Calculated properties

When amorphous Lu37Hf34Ti29 oxide is calculated with r2SCAN+rVV10 (remark: a learned potential made the glass), the 300 K min. thermal conductivity (Cahill-Pohl) is 0.89 W/(m·K), the high-temperature k_min from the Cahill model is 0.99 W/(m·K), the longitudinal sound velocity v_l is 4.78 km s⁻¹ and the transverse speed of sound is 2.49 km s⁻¹.
When a-La2O3-TiO2 (43.9 mol% La2O3, balance TiO2) is calculated with r2SCAN+rVV10 (remark: a learned potential made the glass), the 300 K min. thermal conductivity (Cahill-Pohl) is 0.85 W/(m·K), the high-temperature k_min from the Cahill model is 0.94 W/(m·K), the longitudinal sound velocity v_l is 4.98 km s⁻¹ and the transverse speed of sound is 2.52 km s⁻¹.
We ran r2SCAN+rVV10 on a-B0.29N0.25H0.23Si0.23 (mass density 1.845 g cm⁻³) (remark: a learned potential made the glass) and found that its 300 K min. thermal conductivity (Cahill-Pohl) is 1.3 W/(m·K), its high-temperature k_min from the Cahill model is 1.7 W/(m·K), its longitudinal sound velocity v_l is 7.39 km s⁻¹ and its transverse speed of sound is 4.19 km s⁻¹.
When amorphous Hf35Al31Si26Zr8 oxide is calculated with r2SCAN+rVV10 (remark: a learned potential made the glass), the 300 K min. thermal conductivity (Cahill-Pohl) is 1.0 W/(m·K), the high-temperature k_min from the Cahill model is 1.2 W/(m·K), the longitudinal sound velocity v_l is 5.31 km s⁻¹ and the transverse speed of sound is 2.92 km s⁻¹.
When amorphous Zn69In24W7 oxide is calculated with r2SCAN+rVV10 (remark: a learned potential made the glass), the 300 K min. thermal conductivity (Cahill-Pohl) is 0.87 W/(m·K), the high-temperature k_min from the Cahill model is 0.96 W/(m·K), the longitudinal sound velocity v_l is 4.77 km s⁻¹ and the transverse speed of sound is 2.30 km s⁻¹.
We ran r2SCAN+rVV10 on a-C0.67H0.33 (mass density 2.654 g cm⁻³) (remark: a learned potential made the glass; the glass is under strong stress) and found that its 300 K min. thermal conductivity (Cahill-Pohl) is 2.0 W/(m·K), its high-temperature k_min from the Cahill model is 5.9 W/(m·K), its longitudinal sound velocity v_l is 14.5 km s⁻¹ and its transverse speed of sound is 8.66 km s⁻¹.
We ran r2SCAN+rVV10 on a-Si0.17C0.83 (mass density 2.318 g cm⁻³) (remark: a learned potential made the glass) and found that its 300 K min. thermal conductivity (Cahill-Pohl) is 1.6 W/(m·K), its high-temperature k_min from the Cahill model is 2.7 W/(m·K), its longitudinal sound velocity v_l is 10.7 km s⁻¹ and its transverse speed of sound is 6.23 km s⁻¹.
When a-C31H7O6Si56 (mass density 2.171 g cm⁻³) is calculated with r2SCAN+rVV10 (remark: a learned potential made the glass), the 300 K min. thermal conductivity (Cahill-Pohl) is 1.2 W/(m·K), the high-temperature k_min from the Cahill model is 1.5 W/(m·K), the longitudinal sound velocity v_l is 7.60 km s⁻¹ and the transverse speed of sound is 4.78 km s⁻¹.
We ran r2SCAN+rVV10 on a-Si0.38C0.4N0.22 (mass density 2.234 g cm⁻³) (remark: a learned potential made the glass) and found that its 300 K min. thermal conductivity (Cahill-Pohl) is 1.4 W/(m·K), its high-temperature k_min from the Cahill model is 1.9 W/(m·K), its longitudinal sound velocity v_l is 9.12 km s⁻¹ and its transverse speed of sound is 5.33 km s⁻¹.
When a-AlOxNy (N/(N+O) = 0.43) is calculated with r2SCAN+rVV10 (remark: a learned potential made the glass), the 300 K min. thermal conductivity (Cahill-Pohl) is 1.5 W/(m·K), the high-temperature k_min from the Cahill model is 2.2 W/(m·K), the longitudinal sound velocity v_l is 9.05 km s⁻¹ and the transverse speed of sound is 5.09 km s⁻¹.
When a-Ag5Sb45Se50 is calculated with r2SCAN+rVV10 (remark: a learned potential made the glass; its conductivities tend to be high), the 300 K min. thermal conductivity (Cahill-Pohl) is 0.27 W/(m·K), the high-temperature k_min from the Cahill model is 0.28 W/(m·K), the longitudinal sound velocity v_l is 2.35 km s⁻¹ and the transverse speed of sound is 1.22 km s⁻¹.
When amorphous Si52Al35B13 oxide is calculated with r2SCAN+rVV10 (remark: a learned potential made the glass), the 300 K min. thermal conductivity (Cahill-Pohl) is 1.1 W/(m·K), the high-temperature k_min from the Cahill model is 1.3 W/(m·K), the longitudinal sound velocity v_l is 6.25 km s⁻¹ and the transverse speed of sound is 3.57 km s⁻¹.
We ran r2SCAN+rVV10 on a-Zn0.41In0.38Sn0.21O1.4 (remark: a learned potential made the glass) and found that its 300 K min. thermal conductivity (Cahill-Pohl) is 0.92 W/(m·K), its high-temperature k_min from the Cahill model is 1.0 W/(m·K), its longitudinal sound velocity v_l is 5.07 km s⁻¹ and its transverse speed of sound is 2.48 km s⁻¹.
We ran r2SCAN+rVV10 on a-Zr0.58Hf0.42OxNy (N/(N+O) = 0.2) (remark: a learned potential made the glass) and found that its 300 K min. thermal conductivity (Cahill-Pohl) is 0.98 W/(m·K), its high-temperature k_min from the Cahill model is 1.1 W/(m·K), its longitudinal sound velocity v_l is 5.34 km s⁻¹ and its transverse speed of sound is 2.77 km s⁻¹.
We ran r2SCAN+rVV10 on a-HfO2-ZrO2-La2O3-Y2O3 (22.7 mol% ZrO2, 10.8 mol% La2O3 and 2.8 mol% Y2O3, balance HfO2) (remark: a learned potential made the glass) and found that its 300 K min. thermal conductivity (Cahill-Pohl) is 0.88 W/(m·K), its high-temperature k_min from the Cahill model is 0.97 W/(m·K), its longitudinal sound velocity v_l is 4.83 km s⁻¹ and its transverse speed of sound is 2.45 km s⁻¹.
We ran r2SCAN+rVV10 on a-B2O3-CaO-Al2O3 (40.6 mol% B2O3 and 4.3 mol% Al2O3, balance CaO) (remark: a learned potential made the glass) and found that its 300 K min. thermal conductivity (Cahill-Pohl) is 1.1 W/(m·K), its high-temperature k_min from the Cahill model is 1.3 W/(m·K), its longitudinal sound velocity v_l is 6.06 km s⁻¹ and its transverse speed of sound is 3.12 km s⁻¹.